First-principles data

| Crystal | Symmetry | observed | Theory | Result |
|---|---|---|---|---|
| NdScO3 | Pnma | - | revPBE | ΔEf -3.29 eV per atom |
| cubic nickel chromite | - | optical gap 1.8 eV (spinel, ceramic, 298 K, UV-Vis absorption) | r2SCAN0 | calculated energy gap 5.43 eV |
| cadmium chromium selenide spinel | - | static permittivity 10.27 (spinel, 79 K) | B3LYP | low-frequency dielectric constant 11.9 |
| antifluorite K2Se | Fm-3m | - | r2SCANh | calculated min. direct gap 3.19 eV |